MgIrLi2 (space group Fmmm) / TM / electronic density of states near the Fermi level (within about 0.4 eV) 0.423 states/eV per atom
bismuth indium sulfide Bi3InS6 (space group P2_1/m), (010) facet, 4.0 Å thick layer / r²SCAN / ionization energy 5.72 eV